Crystal, Symmetry, Case, Method, Remark, Result
Ag3La5, P4/mmm, -, r2SCAN meta-GGA, -, "near-Fermi-level density of states (DOS, window half-width ≈ 0.4 eV) 1.162 states/eV per atom"
Ta6NiGe2, P-62m, -, OFR2, "doubtful: the average over energy may be far from the value at the Fermi level itself, and can even change the other way", "near-Fermi-level density of states (DOS, window half-width ≈ 0.4 eV) 0.577 states/eV per atom"
Sc9Mg3O2, P-3m1, -, r2SCAN meta-GGA, -, lattice parameter along the a axis 6.397 angstrom; c 7.843 angstrom
Pd3MoSe8, R-3, -, r2SCAN meta-GGA, -, mean separation ⟨d⟩ between palladium and its 6 closest neighbors 2.618 angstrom
PtRh3, P6_3/mmc, -, PBEsol+DMFT, -, maximum long-time d-shell magnetic moment in the paramagnetic phase 0.207 μ_B; largest instantaneous d-shell moment m_inst 1.328 μ_B; ratio of the quasiparticle effective mass to the band mass 1.232
ZnHgCdTe3, P3m1, -, HISS, -, calculated width of the largest electronic gap close to E_F 1.207 eV; calculated gap between the highest occupied and lowest unoccupied levels 1.207 eV
Ti3Pd4In2, P-3m1, "(10-10) surface, 11.5 Å film", HSE06 hybrid DFT, -, net magnetic moment μ 0.31 μ_B/atom
Ni3Co8Fe(10-10) surface, P-31m, slab thickness = 3.7 Å, r2SCAN meta-GGA, -, workfunction 4.34 eV